| crystal | symmetry | case | method | result |
|---|---|---|---|---|
| trigonal GeSiCSn | P3m1, trigonal | - | PBE | cell volume per atom 18 Å^3/atom |
| Na2MnCl4 | Pbam | +3% uniaxial strain along [001], other dimensions held | PBE | total magnetic moment per atom 0.7 μB per atom |